Calculated properties

Sn3SbBi3 (No. 2), neutral missing tin atom (site 2 of 3), vs. pure elements, 28 atoms/cell; PBEsol; E_form: 0.65 eV
monoclinic aluminum orthoniobate, tin on the aluminum site, 1 out of 6; TM; total spin magnetic moment of the cell: 1.002 μB; maximum atom-resolved spin moment: 0.609 μB
Cs2LaAgI6 (No. 164); HSE06; calculated electronic band gap: 3.39 eV
SnGe5Si8 (No. 8), neutral tin on the germanium site (next to 1 Ge, 1 Si and 2 Sn), vs. pure elements, 28 atoms/cell; PET-OMat-S (machine-learned potential); E_form: 0.55 eV
Nb4CoAs (No. 124); WC; average DOS within approximately ±0.4 eV of the Fermi level: 0.838 states/eV per atom
Cu4Al4Te3SeS4 (No. 1); PET-MAD-S 1.6+D3(BJ) (machine-learned potential); VRH shear modulus G: 29.76 GPa; E_Hill: 78.19 GPa; highest Γ-point phonon frequency of the simulation cell: 424.2 cm-1; mixing enthalpy with respect to P-4 CuAlSeS and P-4 CuAlTeS: 3.637 meV atom⁻¹; Poisson's ratio (Hill): 0.313; isotropic aggregate V_P: 4.880 km s⁻¹
In2Cu2BiSb (P-4m2); PET-OMat-S (machine-learned potential); volume per atom: 23.7 A^3/atom
MgCe6Sn (No. 123); PET-OMat-S (machine-learned potential); VRH shear modulus G: 27.18 GPa; E_Hill: 64.87 GPa; elastic stiffness c11: 59.07 GPa; elastic stiffness c12: 24.07 GPa; elastic stiffness c13: 22.03 GPa; elastic stiffness c33: 63.09 GPa
BaHfWN4(100) surface (No. 11), slab thickness = 10.8 Å; HSE12; VBM depth below vacuum: 5.54 eV
WMo2Se3Te3 (No. 8), free-standing 2D crystal, 2 ML; vdW-DF-cx (remark: doubtful); VBM depth below vacuum: 4.71 eV
Cu2ZnAl2 (No. 13); r2SCAN; average DOS within approximately ±0.4 eV of the Fermi level: 0.221 states/eV per atom
TiMnO4(001) surface (No. 13), slab thickness = 4.9 Å; PBEsol (remark: not the ground state); magnetization M: 0.50 μ_B/atom
TiV6Mo5 (No. 65); PET-OMat-S (machine-learned potential); volume per atom: 14.6 A^3/atom
W2TiMoTe8 (P-6m2), neutral Ti-on-W antisite, 36-atom cell; rVV10; average DOS within approximately ±0.4 eV of the Fermi level: 0.460 states/eV per atom
Co2Ni3Pd3 (No. 10); PBEsol+SOC; average DOS within approximately ±0.4 eV of the Fermi level: 1.280 states/eV per atom; maximum atom-resolved spin moment: 1.840 μB; largest orbital moment magnitude on any atom: 0.075 μB
trisilver arsenate (No. 161), phosphorus on the oxygen site (1-fold site), 1 out of 16; r2SCAN; energy of substitution: 2.30 eV
Au13Cu2 (P-1), (100) surface, 9.9 Å film; PBEsol; calculated electronic band gap: 0.00 eV
K2Te5 (No. 12), neutral missing potassium atom, 28-atom host supercell, K-rich regime; HSE06 (remark: doubtful: it includes the strain energy of another functional's geometry); E_form: 2.79 eV
Zr4ZnGa (No. 124), neutral zinc on the zirconium site, vs. pure elements, 24 atoms/cell; r2SCAN+D3(BJ)-ATM (remark: doubtful: it includes the strain energy of another functional's geometry); E_form: 0.94 eV
Si6C5Ge (P-4m2), neutral Li interstitial, 48-atom cell; PBEsol; average DOS within approximately ±0.4 eV of the Fermi level: 0.102 states/eV per atom
AuSe6Br2 (No. 2), neutral selenium on the bromine site, vs. pure elements, 27 atoms/cell; r2SCAN+D3(BJ); E_form: 0.83 eV
Sr5MgZn2 (No. 69), barium on the strontium site (9-fold site), 1 out of 20; BEEF-vdW; average DOS within approximately ±0.4 eV of the Fermi level: 1.140 states/eV per atom
Rb2CuVS4(010) surface (No. 70), slab thickness = 6.6 Å; HSE06; mean nearest-neighbour (NN) spacing: 2.422 Å; slab thickness d between the centres of the outermost atoms: 5.054 Å; min. internuclear distance: 2.123 Å
NbCrGaC(11-20) surface (No. 186), slab thickness = 7.5 Å; HSE06; average DOS within approximately ±0.2 eV of the Fermi level: 0.257 states/eV per atom; degree of spin polarisation around E_F: 32.99 %; maximum atom-resolved spin moment: 2.475 μB